- BaCu4SbP2 [P4/mmm]: r2SCAN mean Bader basin volume (Ba) 25.6 Å³, mean Bader basin volume (Cu) 14.0 Å³, mean Bader basin volume (Sb) 24.7 Å³, mean Bader basin volume (P) 22.8 Å³
- ludwigite-type MgFe2O2(BO3): r2SCAN+U mean Bader basin volume (Mg) 4.6 Å³, mean Bader basin volume (Fe) 8.4 Å³, mean Bader basin volume (B) 1.6 Å³, mean Bader basin volume (O) 13.0 Å³
- Ac2O2S [P-3m1]: r2SCAN mean Bader basin volume (Ac) 23.2 Å³, mean Bader basin volume (O) 16.5 Å³, mean Bader basin volume (S) 31.3 Å³
- Cs2TcF6 [P-3m1]: r2SCAN mean Bader basin volume (Cs) 33.2 Å³, mean Bader basin volume (Tc) 10.4 Å³, mean Bader basin volume (F) 15.4 Å³
- Ba6RhPdIn [P312]: r2SCAN mean Bader basin volume (Ba) 42.6 Å³, mean Bader basin volume (Rh) 45.9 Å³, mean Bader basin volume (Pd) 46.5 Å³, mean Bader basin volume (In) 87.5 Å³
- Y2Al3Si4 [Cmce]: r2SCAN mean Bader basin volume (Y) 15.4 Å³, mean Bader basin volume (Al) 8.3 Å³, mean Bader basin volume (Si) 27.0 Å³
- Ca2Cu6Ge5 [I4/mmm]: r2SCAN mean Bader basin volume (Ca) 13.5 Å³, mean Bader basin volume (Cu) 14.7 Å³, mean Bader basin volume (Ge) 20.2 Å³
- SrNi2Zn2 [Fddd]: r2SCAN mean Bader basin volume (Sr) 18.8 Å³, mean Bader basin volume (Ni) 17.4 Å³, mean Bader basin volume (Zn) 18.3 Å³
- pyrochlore Yb2Mn2O7: r2SCAN+U mean Bader basin volume (Yb) 11.7 Å³, mean Bader basin volume (Mn) 6.8 Å³, mean Bader basin volume (O) 11.7 Å³
- CaLaTe2 [P4/mmm]: r2SCAN+rVV10 mean Bader basin volume (Ca) 15.2 Å³, mean Bader basin volume (La) 24.3 Å³, mean Bader basin volume (Te) 46.1 Å³
- Dy3CoAlS7 [P63]: r2SCAN mean Bader basin volume (Dy) 15.6 Å³, mean Bader basin volume (Co) 10.5 Å³, mean Bader basin volume (Al) 4.9 Å³, mean Bader basin volume (S) 25.9 Å³
- Rb2SeO3 [P321]: r2SCAN mean Bader basin volume (Rb) 26.7 Å³, mean Bader basin volume (Se) 20.8 Å³, mean Bader basin volume (O) 18.5 Å³
- La2Co4Ge3Sb [P4mm]: r2SCAN mean Bader basin volume (La) 21.4 Å³, mean Bader basin volume (Co) 14.3 Å³, mean Bader basin volume (Ge) 19.0 Å³, mean Bader basin volume (Sb) 25.0 Å³
- Na5GaPb2 [P2_1/m]: r2SCAN mean Bader basin volume (Na) 12.8 Å³, mean Bader basin volume (Ga) 42.4 Å³, mean Bader basin volume (Pb) 71.3 Å³
- Rh3BiTe [Pmc2_1]: r2SCAN mean Bader basin volume (Rh) 18.2 Å³, mean Bader basin volume (Bi) 21.3 Å³, mean Bader basin volume (Te) 24.8 Å³
- Pt3Si [C2/m]: r2SCAN mean Bader basin volume (Pt) 17.4 Å³, mean Bader basin volume (Si) 7.5 Å³
- Ti8Ga4CN3 [P-3m1]: r2SCAN mean Bader basin volume (Ti) 9.7 Å³, mean Bader basin volume (Ga) 21.1 Å³, mean Bader basin volume (C) 12.6 Å³, mean Bader basin volume (N) 11.5 Å³
- C16H17NO3S [P-1]: r2SCAN+rVV10 mean Bader basin volume (C) 9.6 Å³, mean Bader basin volume (H) 6.2 Å³, mean Bader basin volume (O) 15.5 Å³, mean Bader basin volume (N) 12.8 Å³, mean Bader basin volume (S) 26.8 Å³
- SmPt2Ge2 [P4/nmm]: r2SCAN mean Bader basin volume (Sm) 18.4 Å³, mean Bader basin volume (Pt) 22.5 Å³, mean Bader basin volume (Ge) 15.1 Å³
- TlCeCuSe3 [Cmcm]: r2SCAN+rVV10 mean Bader basin volume (Tl) 29.5 Å³, mean Bader basin volume (Ce) 19.1 Å³, mean Bader basin volume (Cu) 14.3 Å³, mean Bader basin volume (Se) 31.1 Å³
- Mg8Pd2In [C2/m]: r2SCAN mean Bader basin volume (Mg) 9.4 Å³, mean Bader basin volume (Pd) 51.8 Å³, mean Bader basin volume (In) 54.7 Å³
- C16H16Cl4N2O6U [P-1]: r2SCAN+rVV10 mean Bader basin volume (N) 14.0 Å³, mean Bader basin volume (H) 4.7 Å³, mean Bader basin volume (U) 16.1 Å³, mean Bader basin volume (C) 10.2 Å³, mean Bader basin volume (O) 16.4 Å³, mean Bader basin volume (Cl) 33.4 Å³
- Fr2RbMoF6 [Fm-3m]: r2SCAN+U mean Bader basin volume (Fr) 40.0 Å³, mean Bader basin volume (Rb) 23.6 Å³, mean Bader basin volume (Mo) 12.5 Å³, mean Bader basin volume (F) 16.2 Å³
- Sr2Cu5Au12 [R-3m]: r2SCAN mean Bader basin volume (Sr) 18.2 Å³, mean Bader basin volume (Cu) 12.4 Å³, mean Bader basin volume (Au) 20.7 Å³